Computed values

GGA-PBEsol predicts that Au diffusion along the Σ11 (113)[1-10] symmetric tilt grain boundary in fcc Ir (remark: the same calculation in r2SCAN missed its lab check) has an activation energy for diffusion along [1-10] (including any defect formation energy) of 2.97 eV, an activation energy for diffusion along [33-2] (including any defect formation energy) of 4.01 eV, an activation energy in the easiest direction minus the bulk value of -1.37 eV and a difference between grain-boundary and bulk activation energies plus segregation energy (lowest-barrier direction) of -1.80 eV.
GGA-PBEsol gives grain-boundary diffusion of F along the (20-21)[1-210] symmetric tilt boundary of hcp Ru (remark: the same calculation in r2SCAN missed its lab check) an activation energy for diffusion along [1-210] (including any defect formation energy) of 1.94 eV, an activation energy for diffusion along [10-1-4] (including any defect formation energy) of 3.69 eV, an activation energy in the easiest direction minus the bulk value of 0.01 eV and a difference between grain-boundary and bulk activation energies plus segregation energy (lowest-barrier direction) of -1.65 eV.
GGA-PBEsol predicts that grain boundary diffusion of N along the Σ5 (310)[001] symmetric tilt grain boundary in fcc Rh (remark: the same calculation in r2SCAN missed its lab check) has an activation energy for diffusion along [001] (including any defect formation energy) of 0.55 eV, an activation energy for diffusion along [1-30] (including any defect formation energy) of 1.00 eV, an activation energy in the easiest direction minus the bulk value of -0.84 eV and a difference between grain-boundary and bulk activation energies plus segregation energy (lowest-barrier direction) of -2.15 eV.
GGA-PBEsol gives Cl diffusion along the coincidence interface of Rh(111) with Ti-terminated TiN(111) (matched at 16:13 surface cells, rotated by 13.9°, TiN strained by -0.4% and -0.4%) (remark: the same calculation in r2SCAN missed its lab check; an idealized interface) an activation energy for diffusion along [-101] (including any defect formation energy) of 3.00 eV, an activation energy for diffusion along [1-21] (including any defect formation energy) of 3.00 eV, an activation energy in the easiest direction minus the bulk value of -0.18 eV and a difference between grain-boundary and bulk activation energies plus segregation energy (lowest-barrier direction) of -1.09 eV.
RPBE gives diffusion of Cu along the coincidence interface between Ir(111) and Ti-terminated TiN(111) (16:13 surface unit cells, twist angle 13.9°, in-plane strain in TiN of 0.8% and 0.8%) (remark: the same calculation in r2SCAN missed its lab check; an idealized interface; metastable, as the host can rebuild around the defect) an activation energy for diffusion along [-101] (including any defect formation energy) of 3.52 eV, an activation energy for diffusion along [1-21] (including any defect formation energy) of 3.52 eV, an activation energy in the easiest direction minus the bulk value of -0.29 eV and a difference between grain-boundary and bulk activation energies plus segregation energy (lowest-barrier direction) of -0.53 eV.